## Ti3Co2Pd2As4 in Pm, Ir substituting for Pd (10-fold site), 1 in 6
r2SCAN+SOC results
density of states within about 0.4 eV of the Fermi level: 0.645 states/eV per atom

## tetragonal Rh3Sc2Y in P4/mmm, tetragonal
HSE06 results
density of states within about 0.4 eV of the Fermi level: 0.295 states/eV per atom

## monoclinic Nb7ReRh8 in C2/m, monoclinic, two widely spaced dopants
MS0 results
density of states within about 0.4 eV of the Fermi level: 0.707 states/eV per atom

## rhombohedral Au4CuGa2Sr in R-3m, rhombohedral, Li_Cu center, on 1 of 4 sublattice sites
HSE06 results
density of states within about 0.4 eV of the Fermi level: 0.307 states/eV per atom

## orthorhombic Bi2In5Te in Fmm2, orthorhombic
PBEsol results
density of states within about 0.4 eV of the Fermi level: 0.435 states/eV per atom

## hexagonal Ag3Al2La in P6/mmm, hexagonal, Zn_Al center, on 1 of 12 sublattice sites
HSE06 results
density of states within about 0.4 eV of the Fermi level: 0.458 states/eV per atom

## triclinic AuPd8Sn2 in P-1, triclinic
HSE12 results
density of states within about 0.4 eV of the Fermi level: 0.280 states/eV per atom

## LTO lanthanum copper oxide, Ba_La center, on 1 of 8 sublattice sites
PBEsol results
density of states within about 0.4 eV of the Fermi level: 0.196 states/eV per atom